Simulation summary

Formula & Space group & Case & Functional & Remark & Result \\
\hline
adsorbed Cl atom on the Si-terminated NbSi$_{2}$(10$\bar{1}$2) surface precovered with 16.9 Nb atoms/nm² & - & 1.53 nm² cell & rev-vdW-DF2 & the surface itself rearranges; the layer rearranges into a lower form than its reference; an adsorbed state may be short-lived; the layer is metastable & nearest surface Nb distance from adsorbate Cl 2.52 angstrom \\
solid Os(C11H16)(acac)2 (C11H16 has SMILES CC1=CCC2CC1CC=C2C) & - & molecular crystal, space group C2/c, 4 formula units per primitive cell, hypothetical packing copied from the Ru analogue & rev-vdW-DF2 & this method missed its lab check on differences between like compounds; this functional's sublimation energies depend on the pseudopotentials & sublimation energy excluding zero-point and thermal contributions 128.6 kJ/mol; ΔH$_{sub}$(298 K) estimated as ΔE$_{static}$ − 2RT 123.6 kJ/mol; cohesive energy of the crystal relative to unrelaxed molecules 134.3 kJ/mol; ΔE$_{relax}$ (isolated molecule, crystal geometry → optimized geometry) -5.7 kJ/mol \\
wurtzite AlN & P6$_{3}$mc, no. 186 & pair made of a B-for-Al substitution and an Y-for-Al substitution, in its lowest form at each charge & hybrid DFT (HSE06) & a charge isn't stable at this strain; not checked against measurements & (0/-1) charge transition level above the VBM at +2% biaxial strain in the (001) plane 5.192 eV \\
C1 Ti1 & Fm$\bar{3}$m, no. 225 & Bi-for-Ti substitution & PBEsol on r2SCAN geometries & not checked against measurements & solution energy of Bi relative to bulk Bi and bulk Ti 9.54 eV \\
titanium interstitial in amorphous HfO$_{2}$ & - & mean over cells' lowest sites & PBEsol on r2SCAN geometries & not checked against measurements; a learned potential made the glass; an electronic state is unsure; this method may prefer other sites & (3+/2+) defect level above the top of the valence band 2.65 eV \\
parallel two-layer stack with PtSe$_{2}$ (AbC) below and MgCl$_{2}$ (BcA) above & - & sites lettered from the bottom, anions in capitals, strained to a common lattice & HSE06-D3(BJ) on r2SCAN+rVV10 geometries & not checked against measurements & potential step (top vacuum minus bottom vacuum) 109.0 mV \\
Au & Fm-3m & Zn migration by the vacancy mechanism, path: the lowest for long-range travel, on Au's site, paired with a vacancy of Au & RPBE & - & activation energy for migration 0.38 eV \\
ordered Hf$_{0.5}$Zr$_{0.5}$O$_{2}$ & Pc, no. 7 & pair made of an Al-for-Zr substitution and a W-for-Hf substitution, polar orthorhombic phase, Hf and Zr in alternate (001) planes, charge 0, spin 1/2, about C1 symmetry, nucleus: W with 7 O at 1.91 to 2.25 Å, part of the defect and with the most spin & r2SCAN on HSE06 geometries & - & atomic spin population (Voronoi partitioning) 0.731 electrons \\
F transfer from adsorbed SiF$_{3}$ to the Mo/Si-terminated tetragonal MoSi$_{2}$(110) surface to give SiF$_{2}$* and F* & - & - & RPBE//rev-vdW-DF2 & - & energy barrier for the surface reaction from the adsorbed initial state 0.82 eV \\
reaction Al(CH3)2Cl* → Al(CH3)Cl* + CH3* on Al/Sc-terminated Al3Sc(111) precovered with 2.5 (MeCp) per nm² & - & 2.03 nm² cell & rev-vdW-DF2 & this method missed its lab check on clean surfaces' barriers; the surface itself rearranges; the layer rearranges into a higher form than its reference, and a lower one may exist; may include a further rebuilding of the surface; any barrier to entering the layer is left out & apparent activation energy relative to the gas-phase reactant -0.33 eV \\
Ga-Zn-O in the amorphous phase (Ga:Zn at. ratio 1:2) & - & O atom (bonded to 1 Ga and 3 Zn; 3.76 Å from the defect) at interstitial H (charge -1; as a hydroxyl; nearest metals Zn at 2.2 Å, Zn at 2.4 Å, Zn at 2.4 Å, Zn at 2.5 Å and Zn at 2.6 Å) & HSE06 on r2SCAN geometries & such values missed their lab check; a learned potential made the glass; metals trap two of the electrons, and in HSE06 such forms are almost never as stable as charge +1; includes a lasting rearrangement of the glass & ¹⁷O quadrupolar coupling constant C_Q 2.69 MHz \\
Si1 Ta2 & I4/mcm, no. 140 & free-standing 0.45 nm diameter [100] nanowire, 6 atoms per repeat, as Ta4Si2, 300 K, current along the wire & PBEsol + non-self-consistent spin-orbit coupling on rescaled r2SCAN geometries & not checked against measurements & ballistic conductance for a Fermi level shift of -0.2 eV 2.00 G₀; ballistic conductance for a Fermi level shift of -0.1 eV 2.00 G₀; ballistic conductance for a Fermi level shift of +0.1 eV 1.89 G₀; ballistic conductance for a Fermi level shift of +0.2 eV 2.25 G₀ \\
SiH2F2 adsorbed on Si-terminated Mo5Si3(110) & - & - & rev-vdW-DF2 & - & nearest surface Mo distance from adsorbate Si 2.52 angstrom; nearest surface Mo distance from adsorbate H 1.78 angstrom; d(F–Si) in the adsorbate 1.61 angstrom; d(Si–H) in the adsorbate 1.68 angstrom \\
In-Ga-Zn oxide (amorphous, 1:4:1 metal atomic ratio) & - & O atom (bonded to 3 Ga; 3.97 Å from the defect) at interstitial H (charge -1; as H on metal; nearest metals Ga at 1.6 Å, Ga at 1.8 Å, Zn at 2.8 Å, Ga at 3.1 Å and In at 3.2 Å) & DFT (r2SCAN) & such values missed their lab check; a learned potential made the glass; usually not the lowest form at this charge & ¹⁷O quadrupolar coupling constant C_Q 6.35 MHz; quadrupolar asymmetry 0.10 \\
Al7 B1 N8 & Cm, no. 8 & Pt-for-B substitution, an ordered alloy & DFT (r2SCAN) & this charge state isn't settled & net atomic charge of Pt from Bader analysis, defect charge state 0 0.64 e; net atomic charge of Pt from Bader analysis, defect charge state -1 0.33 e \\
Si2 V1 & P6$_{2}$22, no. 180 & free-standing 1.48 nm thick (0001) film, 7 atomic layers & RPBE on rescaled r2SCAN geometries & - & largest atomic moment, m$_{max}$ 1.17 μB; minimum atomic magnetic moment m$_{min}$ (negative when opposite to the largest moment) -0.01 μB; summed site magnetic moments Σm_i per 21-atom cell 2.78 μB \\